Computed values

According to DFT-LDA, neutral In on the Cr site in CrPd6In (P4/mmm) (32-atom supercell) has a density of electronic states g(E) within roughly 0.4 eV on either side of the Fermi level of 0.882 states/eV per atom, a spin polarisation near the Fermi level of 10.54 %, a cell spin magnetic moment of 2.898 μB and a largest atomic spin magnetic moment of 2.885 μB.
According to TM, AlB2-type YB2 (P6/mmm) has a density of electronic states g(E) within roughly 0.4 eV on either side of the Fermi level of 0.321 states/eV per atom.
At the DFT-LDA level, a Li dopant on a Cu site in CuAuSn (I4/mmm) (site fraction 1/10) shows a density of electronic states g(E) within roughly 0.4 eV on either side of the Fermi level of 0.305 states/eV per atom.
According to HSE, a neutral vacancy on the Sc sublattice in ScPt3Ga3 (R-3) (28-atom supercell) has a density of electronic states g(E) within roughly 0.4 eV on either side of the Fermi level of 0.223 states/eV per atom.
At the r²SCAN level, a neutral N interstitial in TaWMo2 (Imm2) (36-atom supercell) shows a density of electronic states g(E) within roughly 0.4 eV on either side of the Fermi level of 0.454 states/eV per atom.
According to HSE, an As dopant on a N site (site 1 of 2) in Ti2NbMo3N6 (R3) (site fraction 1/24) has a density of electronic states g(E) within roughly 0.4 eV on either side of the Fermi level of 0.250 states/eV per atom.
According to GGA-PBEsol, Y2Ta2C3 (P-1) has a density of electronic states g(E) within roughly 0.4 eV on either side of the Fermi level of 0.441 states/eV per atom.
At the GGA-PBEsol level, Ag substituting for Au in CoAuSn6 (R-3) (1 in 4) shows a density of electronic states g(E) within roughly 0.4 eV on either side of the Fermi level of 0.521 states/eV per atom.